DFT results

| Formula | Functional | net Bader charge of the adsorbate [e] | Adsorption-induced work function shift Δφ for a surface area of 1.19 nm² per adsorbate [eV] | Wavenumber of the stiffest harmonic adsorbate mode [cm^-1] |
|---|---|---|---|---|
| CH3CO* on Ir(100) | rev-vdW-DF2 | -0.52 | -0.38 | 3043 |